formula	space group	system	functional	result
WHfO4	Cmmm, #65	-	r²SCAN+U	hole effective mass along the b axis 1.4 m0; mh* along a 1.6 m0; mh* along c 2.5 m0
Zn15Pd2Ca2	R-3m, #166	-	DFT-r2SCAN	volume 15.8 Å³ per atom
SnGeSe2	Pmn21	119Sn Mössbauer spectrum	r²SCAN+rVV10	Sn isomer shift δ (vs. CaSnO3 or SnO2) 3.28 mm/s; Sn quadrupole splitting 1.01 mm/s; principal EFG component Vzz at the Sn site -12.0 ×10²¹ V/m²; asymmetry parameter η of the Sn EFG tensor 0.35
CoCaC2	Cc, #9	-	DFT-r2SCAN	absolute value of eQV_zz/h at the cobalt nucleus 114 MHz; highest Co NQR frequency 22.2 MHz